First-principles data

crystal & space group & functional & enthalpy of formation [eV per atom] \\
\hline
I1 Pb2 Sb1 & R-3m & GGA-PBEsol & -0.32 \\
CaRhCoP2 (calcium rhodium cobalt phosphide) & I-4m2 & r2SCAN meta-GGA & -0.94 \\